First-principles data

The (010) surface of GaAlTe3 in Cc (18.9 Å film) was studied in HLE17, where its electron affinity equals 5.18 eV.
The (10-10) facet of wurtzite cadmium oxide in P63mc (12.6 Å thin film) was studied in MS-PBEl, where its electron affinity equals 4.90 eV.
Within r2SCAN meta-GGA, the (100) surface of K2CdSnS4 in I-4 (14.5 Å film) is found to have an electron affinity of 3.78 eV.
Within MS-PBEl, the (11-20) surface of Sc2BiSe in R3m (7.8 Å film) is found to have an electron affinity of 3.65 eV.
The (100) facet of Cs2Te3 (cesium telluride) in Immm (8.8 Å thin film) was studied in HSE06 hybrid DFT, where its electron affinity equals 2.50 eV.
The (010) surface of BaZnO2 in Pna21 (11.0 Å film) was studied in HSE06 hybrid DFT, where its electron affinity equals 1.08 eV.
Within HSE06+D3, an isolated sheet of Hf2ZrS4Se2 in Cm (2L) (remark: doubtful) is found to have an electron affinity of 4.92 eV.
The (100) surface of TlNbOF4 in C2 (4.6 Å film) was studied in HLE16, where its electron affinity equals 6.19 eV.
Within HSE06 hybrid DFT, the (110) facet of Pb2Ti3O8 (lead titanium oxide) in C2/m (5.3 Å thin film) is found to have an electron affinity of 2.24 eV.
The (010) facet of GaAlAsSb in Pmc21 (21.6 Å thin film) was studied in HSE06 hybrid DFT, where its electron affinity equals 4.11 eV.
The (010) facet of gallium niobate (GaNbO4) in Pnc2 (4.7 Å thin film) was studied in DFT (PBEsol), where its electron affinity equals 5.27 eV.
The (100) facet of BiAlO3 (bismuth aluminum oxide) in Pnma (5.4 Å thin film) was studied in HSE06 hybrid DFT, where its electron affinity equals 1.73 eV.